Simulation summary

Within HSE06, the (110) surface of Co2Pt [I4/mmm] (5.6 Å film) is found to have a density of states within about 0.2 eV of the Fermi level of 0.361 states/eV per atom, a spin polarisation near the Fermi level of -40.30 % and a largest spin moment on one atom of 2.214 μB.

Within HSE06, a (10-10) film of Ge2LaMgPd2 (thickness ≈ 8 Å, indices referred to the ordered cell, Ni substituted for the outermost Pd) is found to have a density of states within about 0.2 eV of the Fermi level of 0.418 states/eV per atom.